At the r²SCAN level, lanthanum substituting for molybdenum (LaMo) in dimolybdenum carbide (Pbcn, no. 60) shows a q_Bader(La) of 1.19 e, a local magnetic moment on La of 0 μ_B, a relaxation volume ΔV_rel of 14.1 Å^3, a nearest La–C separation of 2.37 Å and a nearest La–Mo separation of 2.90 Å.
According to r²SCAN, an isolated La atom dissolved in bond-switching-generated amorphous SiO2 of standard density (charge 0, mean over cells' lowest sites) (remark: the glass is a bond-switching model) has a net atomic charge of La from Bader analysis of 2.11 e and a total spin magnetic moment of 1 μ_B.
According to r²SCAN, N on O's site next to Si on La's site in hexagonal La2O3 (P-3m1) (charge +2, on the O site with 4 La at 2.37 to 2.45 Å) has a net Bader charge of one lanthanum atom located 4.1 Å from the centre of the defect of 2.10 e, a net Bader charge of one lanthanum atom located 4.2 Å from the centre of the defect of 2.12 e, a net Bader charge of one oxygen atom located 4.3 Å from the centre of the defect of -1.39 e, a net Bader charge of one lanthanum atom located 4.8 Å from the centre of the defect of 2.11 e and a net Bader charge of one lanthanum atom located 5.0 Å from the centre of the defect of 2.12 e.
According to r²SCAN, lanthanum substituting for vanadium (La_V) in vanadium nitride (P-6m2, no. 187) has a q_Bader(La) of 1.41 e, a local magnetic moment on La of 0.07 μ_B, a relaxation volume ΔV_rel of 17.4 Å^3, a nearest La–N separation of 2.27 Å and a nearest La–V separation of 2.72 Å.
At the r²SCAN level, an additional lanthanum atom in the amorphous CaMgSi2O6 matrix (charge +3, mean over cells) (remark: a learned potential made the glass) shows a Q_Bader(La) at the initial minimum of the migration path of 2.23 e, a N↑ − N↓ in the initial state of migration of 0.0 μ_B, a d_min(La–X), X = any atom, migration initial state of 2.28 Å and a lattice strain energy of the amorphous network before the migration jump of 4.91 eV.